Calculated properties

crystal & system & method & remark & result \\
\hline
interstitial H near the SiO$_{2}$/Si$_{0.75}$Ge$_{0.25}$(110) interface, with the Si$_{0.75}$Ge$_{0.25}$ strained to Si & in Si$_{0.75}$Ge$_{0.25}$, 9.5 Å from interface 2, bonds to 2 Si in charge state +1, to 1 Si in charge state -1 & TASK & one site in one model; the same calculation in HSE06 missed its lab check & (+1/-1) charge transition level above the VBM of Si$_{0.75}$Ge$_{0.25}$ 0.34 eV \\
near-interface P_Si–H complex in HfO$_{2}$/SiO$_{2}$/Si$_{0.75}$Ge$_{0.25}$(001) with Si$_{0.75}$Ge$_{0.25}$ strained to Si & depth 7.3 Å in Si$_{0.75}$Ge$_{0.25}$ from interface 1, upper Si$_{0.75}$Ge$_{0.25}$(001)/SiO$_{2}$ interface & TASK & one site in one model; a metastable level in HSE06; the passivant doesn't stay bonded at the defect; the same calculation in HSE06 missed its lab check & (+2/+1) charge transition level above the VBM of Si$_{0.75}$Ge$_{0.25}$ 0.04 eV \\